## Fe₃Si₂Zr (C2/m, #12)
DFT (r2SCAN) results
E_f: -0.5 eV/atom

## BiGdSr (P4/nmm, #129)
r2SCAN+rVV10 results
E_f: -0.9 eV/atom

## AlC₂Nb₄ (P6₃/mmc, #194)
DFT (r2SCAN) results
E_f: -0.6 eV/atom

## HfSc (P-6m2, #187)
DFT (r2SCAN) results
E_f: 0.0 eV/atom

## Ho₂Zn (I4/mmm, #139)
vdW-DF3-opt2 results
E_f: -0.2 eV/atom

## Hg₂P₄SiSn (I-4, #82)
hybrid DFT (HSE06) results
E_f: -0.1 eV/atom

## NOTi₃ (Imm2, #44)
DFT (r2SCAN) results
E_f: -1.9 eV/atom

## C₃NTi₄ (R-3m, #166)
DFT (r2SCAN) results
E_f: -1.2 eV/atom

## LaIr (P63/mmc)
optB86b-vdW results
E_f: -0.7 eV/atom

## Au₃Pd₅ (C222, #21)
DFT (r2SCAN) results
E_f: -0.1 eV/atom

## AgMg₈ (Cmcm, #63)
DFT (r2SCAN) results
E_f: 0.0 eV/atom

## Au₂O₃ (Fdd2, #43)
DFT (r2SCAN) results
E_f: -0.1 eV/atom
expt.: formation enthalpy -13 kJ/mol

## Mg2Ni3O8 (C2/m), no spin
r2SCAN+U results
E_f: -1.3 eV/atom

## Cs₅O₆Re (C2/m, #12)
rev-vdW-DF2 results
E_f: -1.8 eV/atom

## TiMn2Al5 (I4/mmm)
DFT (r2SCAN) results
E_f: -0.4 eV/atom

## InLi₂Pt (F-43m, #216)
r2SCAN+rVV10 results
E_f: -0.6 eV/atom

## Ir₅V (Cmmm, #65)
DFT (r2SCAN) results
E_f: -0.4 eV/atom

## BaBi₂O₄ (C2/m, #12)
r2SCAN+rVV10 results
E_f: -1.9 eV/atom

## YMoN3 (C2/c)
DFT (r2SCAN) results
E_f: -1.1 eV/atom

## Au₂Pt₃ (R-3m, #166)
DFT (r2SCAN) results
E_f: 0.0 eV/atom

## Na2MnGeO4 (Pc)
r2SCAN+U results
E_f: -2.0 eV/atom

## TiSeCl (Pnma)
r2SCAN+D4 results
E_f: -1.6 eV/atom

## Cu₂GeSe₄Sr (Ama2, #40)
r2SCANh results
E_f: -0.9 eV/atom

## HILi₂O (Pnma, #62)
r2SCAN+rVV10 results
E_f: -1.6 eV/atom

## Al₂Fe₅Ga (I4/mmm, #139), ISPIN = 1
DFT (r2SCAN) results
E_f: 0.2 eV/atom

## CaPd₂Sc (Fm-3m, #225)
DFT (r2SCAN) results
E_f: -0.7 eV/atom

## calcite-type BO₃V (R-3c, #167)
DFT (r2SCAN) results
E_f: -2.6 eV/atom

## Al₅NpRu₆ (C2/m, #12)
DFT (r2SCAN) results
E_f: -0.7 eV/atom

## KPPbS₄ (Pnma, #62)
r2SCAN+rVV10 results
E_f: -0.8 eV/atom

## B₂Cr₅P (I4/mcm, #140)
DFT (r2SCAN) results
E_f: -0.4 eV/atom

## As₃Cd₂PSn₂ (C2, #5)
r2SCAN+rVV10 results
E_f: -0.2 eV/atom

## GeS₄Si (I-4, #82)
DFT (r2SCAN) results
E_f: -0.6 eV/atom